compound & symmetry & system & functional & result \\
\hline
orthorhombic HfSc$_3$Ni$_2$ & #42 & - & DFT (r2SCAN) & density of states within about 0.2 eV of the Fermi energy 1.494 states/eV per atom \\
tetragonal ScYN$_2$ & #129 & - & DFT (r2SCAN) & harmonic average of the effective mass of holes over crystal directions 0.371 mₑ; Voigt–Reuss–Hill shear modulus 139.9 GPa; Hill Young's modulus E$_H$ 334.2 GPa; c$_{11}$ 372.2 GPa; c$_{12}$ 81.46 GPa \\
tetragonal Y$_3$RuZn$_2$ & #123 & - & SevenNet-0 (machine-learned potential) & Voigt–Reuss–Hill shear modulus 25.22 GPa; Hill Young's modulus E$_H$ 68.00 GPa; c$_{11}$ 115.3 GPa; c$_{12}$ 64.03 GPa; c$_{13}$ 55.20 GPa; c$_{33}$ 96.50 GPa \\
orthorhombic KSnH & #40 & biaxially strained by -3% in the (001) plane & DFT (r2SCAN) & volume per atom 26.8 Å^3/atom \\